We ran PBE on a 2D sheet of PtS$_2$ (lattice parameters set to PtSe$_2$ values) and found that its avg. NN distance r$_{NN}$ is 2.444 Å, its thickness between the outermost atoms is 2.278 Å and its average S-site bond length (3 nearest neighbors) is 2.444 Å.